First-principles data

With HISS, we obtain for substitutional W on the Ta site (W<sub>Ta</sub>) (site 2 of 2) in K<sub>2</sub>BaTa<sub>3</sub>O<sub>9</sub> in P-3m1 (1 in 6) a N(E) within ~0.4 eV of E<sub>F</sub> of 0.140 states/eV per atom.
Calculations on Zr<sub>2</sub>Ni<sub>12</sub>Si<sub>7</sub> in P-3 with LDA yield a N(E) within ~0.4 eV of E<sub>F</sub> of 0.541 states/eV per atom.
Calculations on Bi substituting for Ge (site 1 of 2) in Pd2Ge in P31m (1 in 9) with HSE06 yield a N(E) within ~0.4 eV of E<sub>F</sub> of 0.166 states/eV per atom.
Calculations on substitutional Ga on the Si site (Ga<sub>Si</sub>) in Fe<sub>6</sub>AlSi in P4/mmm (1 in 4) with r2SCAN yield a N(E) within ~0.4 eV of E<sub>F</sub> of 0.432 states/eV per atom, a spin polarization ratio near the Fermi energy of -20.21 %, a net μ<sub>spin</sub> per cell of 57.59 μB and a highest spin moment of any atom of 2.602 μB.
With rVV10, we obtain for substitutional S on the C site (S<sub>C</sub>) in V<sub>4</sub>ZnGeC<sub>2</sub> in P-6m2 (1 in 8) a N(E) within ~0.4 eV of E<sub>F</sub> of 0.675 states/eV per atom.
With LDA, we obtain for a neutral vacancy on the Re sublattice (V<sub>Re</sub>) in CoRe<sub>2</sub>O<sub>8</sub> in P-3 (33-atom cell) a N(E) within ~0.4 eV of E<sub>F</sub> of 0.302 states/eV per atom, a spin polarization ratio near the Fermi energy of -90.29 %, a net μ<sub>spin</sub> per cell of 9.984 μB and a highest spin moment of any atom of 2.590 μB.
Calculations on HfZr<sub>3</sub>TiN<sub>5</sub> in I4mm with HSE06 yield a N(E) within ~0.4 eV of E<sub>F</sub> of 0.301 states/eV per atom.
Calculations on substitutional Cr on the Hf site (Cr<sub>Hf</sub>) in AlB2-type HfB<sub>2</sub> (25% Cr) with AM05 yield a N(E) within ~0.4 eV of E<sub>F</sub> of 0.324 states/eV per atom.